Computed values

Calculations on the (110) surface of V3Cr (P4/mmm) (4.1 Å film) with HSE06 yield a work function of 4.73 eV.
With PBEsol, we obtain for a (100) slab of orthorhombic Al₄GaP₂As₃ (No. 44) (film 7.9 angstroms in thickness) an ionization energy of 5.40 eV.
With HSE06, we obtain for the (100) surface of Sc3AuO6 (P-1) (9.6 Å film) an ionization energy of 6.63 eV.
With MS2, we obtain for a 2D sheet of PtVSe₄ (remark: doubtful) an electron affinity of 4.72 eV.
Calculations on a neutral Pd-on-Ni antisite in MgScPdNi (F-43m) (32-atom cell, from the pure elements) with AM05 (remark: doubtful: it includes the strain energy of another functional's geometry) yield an E_form of -1.12 eV.
With r2SCAN+SOC, we obtain for a (112̄0) slab of rhombohedral Zn₃La₂Mg₃ (No. 160) (film 12.5 angstroms in thickness) an average DOS within approximately ±0.2 eV of the Fermi level of 0.580 states/eV per atom.
With PBEsol, we obtain for a (112̄0) slab of trigonal Hf₂CN₄ (No. 164) (film 8.8 angstroms in thickness) a specific surface energy of 1.45 J/m^2.
With r²SCAN, we obtain for V(Sr)⁰ in tetragonal CuPd₄Sr₂Si₃ (No. 115) (30-site supercell) a mean outward relaxation of the nearest neighbours around the defect of -0.080 angstrom and a maximum displacement of a host atom from its unrelaxed position of 0.595 angstrom.
With r²SCAN, we obtain for the (111) surface of Sr2RuH6 (Fm-3m) (13.0 Å film) an electron affinity of 0.83 eV.
Calculations on a (001) film of CeTeCl (about 8 Å thick, with S for the outermost Te) with HSE06 yield a net spin moment of 0.33 μ_B/atom.
Calculations on a (001) slab of tetragonal HfY₂P₃ (No. 139) (film 16.3 angstroms in thickness) with HSE03 (remark: doubtful: it includes the strain energy of another functional's geometry) yield a specific surface energy of 0.78 J/m^2.
With HSE06+D3, we obtain for monoclinic Ge₂PtS₂Te₂ (No. 12) a theoretical minimum direct band gap of 1.141 eV.
Calculations on hexagonal Sn₂Al₃PdMg₃ (No. 189) with PBEsol yield a theoretical E_gap of 0.00 eV.
With HSEsol, we obtain for Cd(Zr) in CrB-type zirconium monosilicide (25% Cd doping) an average DOS within approximately ±0.4 eV of the Fermi level of 0.354 states/eV per atom.
With r²SCAN, we obtain for Pd(Pt) in tetragonal Al₃NiPt₂ (No. 115) (1 in every 8 substituted) an average DOS within approximately ±0.4 eV of the Fermi level of 0.474 states/eV per atom.
Calculations on TiCoAl (I4mm) with HSE06 yield an average DOS within approximately ±0.2 eV of the Fermi level of 0.599 states/eV per atom and a Fermi velocity averaged over the Fermi surface of 2.934 10⁵ m/s.
Calculations on a neutral Nb vacancy (next to 12 Mn, 3 Nb and 1 Si) in Nb3Mn8Si (P3m1) (36-atom cell) with PBEsol yield an average DOS within approximately ±0.4 eV of the Fermi level of 1.239 states/eV per atom, a M_tot per cell of 0.002 μ_B and a largest single-site spin moment (m_max) of 0.000 μ_B.
Calculations on monoclinic Sn₂Ge₂Si₉C (No. 8) with HISS yield a ΔE_mix vs. Cm Ge₄Si₉C and Cm Sn₄Si₉C of 11.26 meV/atom.
Calculations on a (100) slab of GaSb (gallium antimonide) (thickness t ≈ 14 Å) with PBEsol yield a work function of 4.34 eV.
With PBEsol, we obtain for hexagonal TiCo₆Si₄ (No. 187) a reflectance (589 nm) of 53.07 %, an index of refraction at 589 nm of 3.144, an optical extinction coefficient at a wavelength of 589 nm of 3.103, an index of refraction at 193 nm of 1.988 and an optical extinction coefficient at a wavelength of 193 nm of 2.287.
With r2SCAN+rVV10, we obtain for tetragonal FeNi₃ (No. 129) (remark: doubtful: it includes the strain energy of another functional's geometry) an enthalpy of formation of -0.02 eV atom⁻¹.
With HSE06, we obtain for In(Mg) (site 2 of 3) in trigonal Cd₃Mg₃Se₂Te₄ (No. 156) (1 in every 9 substituted) (remark: doubtful: it includes the strain energy of another functional's geometry) a substitution energy E_sub of 2.39 eV.
Calculations on Ta(Ti) in tetragonal Pt₂WTiSi₄ (No. 123) (1 in every 4 substituted) with vdW-DF3-opt1 yield a substitution energy E_sub of 0.81 eV.
With HSE06, we obtain for tetragonal In₂CuAu₆ (No. 136) an average DOS within approximately ±0.4 eV of the Fermi level of 0.206 states/eV per atom.